DFT results

Calculations on a surface Ga atom (bonded to 4 O, and to O of the adsorbate; 2.3 Å below the adsorbate-free surface's top heavy atom) beside intact adsorbed MeOH on amorphous InGaZnO4 surface at a coverage of 6.9 OH per nm² (at a coverage of 0.86/nm²) with r2SCAN ΔSCF on r2SCAN+rVV10 geometries (remark: its lab check passed, but had no case like this; one small patch, and a learned potential made the glass; the surface is metastable, as it has a lower form; at best metastable, as a reacted form is lower) yield a core-level Ga 2p3/2 binding-energy shift (relative to the substrate's own line) of 0.55 eV, an initial-state part of the Ga 2p3/2 shift (relative to the substrate's own line) of 0.29 eV and a final-state (screening) part of the Ga 2p3/2 shift (relative to the substrate's own line) of 0.26 eV.

With HSE06 ΔSCF on r2SCAN+rVV10 geometries, we obtain for a surface Ga atom (bonded to 3 O, and to N of the adsorbate; 0.1 Å above the adsorbate-free surface's top heavy atom) beside the adsorbed product of the step SiMe3(NMe2) → SiMe3* + NMe2* on β-Ga2O3 (010) surface without adsorbates (at a coverage of 0.73/nm²) (remark: its lab check passed, but had no case like this; the surface is metastable, as it has a lower form; the product may have lower forms) a core-level Ga 2p3/2 binding-energy shift (relative to the substrate's own line) of 0.59 eV.

With PBEsol ΔSCF on r2SCAN+rVV10 geometries, we obtain for a surface Ga atom (bonded to 3 N, and to Cl of the adsorbate; level with the adsorbate-free surface's top heavy atom) beside reacted MoO2Cl2 (split into ClMoO2 (on Ga and N) and Cl (on Ga)) on pristine GaN(10-10) (at a coverage of 1.01/nm²) (remark: its lab check passed, but had no case like this; other products may be lower) a core-level Ga 2p3/2 binding-energy shift (relative to the substrate's own line) of 0.86 eV.

With RPBE ΔSCF on r2SCAN+rVV10 geometries, we obtain for a Ga atom (in CH3Ga; bonded to C, and to 3 Rh of the surface) of reacted GaMe3 (split into CH3Ga (on Rh) and 2 × CH3 (on Rh)) on pristine Rh(111) (at a coverage of 1.01/nm²) (remark: not checked against measurements; other products may be lower) a core-level Ga 2p3/2 binding-energy shift (relative to Ga bonded to 3 C in gaseous GaMe3, after adding the adsorbate-free surface's work function) of -1.92 eV.